According to r²SCAN, SnSr (Cmcm) has a mean Bader charge (Sr) of 1.34 e and a mean Bader charge (Sn) of -1.34 e.
According to r²SCAN, Y5S7 (C2/m) has a mean Bader charge (Y) of 1.98 e and a mean Bader charge (S) of -1.42 e.
At the r²SCAN level, Pt2Se2Y7 (Imm2) shows a mean Bader charge (Y) of 1.35 e, a mean Bader charge (Pt) of -3.07 e and a mean Bader charge (Se) of -1.66 e.
At the r2SCAN+rVV10 level, Cs2Se6U2Zr (C2/m) shows a mean Bader charge (Cs) of 0.80 e, a mean Bader charge (U) of 1.85 e, a mean Bader charge (Zr) of 1.98 e and a mean Bader charge (Se) of -1.21 e.
According to r²SCAN, BaNaP4Rh4 (Cmmm) has a mean Bader charge (Na) of 0.87 e, a mean Bader charge (Ba) of 1.33 e, a mean Bader charge (Rh) of -0.17 e and a mean Bader charge (P) of -0.38 e.
At the r²SCAN level, Sr6In5Ga (Cmmm) shows a mean Bader charge (Sr) of 1.28 e, a mean Bader charge (In) of -1.26 e and a mean Bader charge (Ga) of -1.33 e.
According to r2SCAN+rVV10, Cl6GdK2Li (Fm-3m) has a mean Bader charge (K) of 0.90 e, a mean Bader charge (Li) of 0.91 e, a mean Bader charge (Gd) of 2.07 e and a mean Bader charge (Cl) of -0.80 e.
According to r2SCAN+rVV10, Cs3LaI6 (P42/m) has a mean Bader charge (Cs) of 0.83 e, a mean Bader charge (La) of 1.88 e and a mean Bader charge (I) of -0.73 e.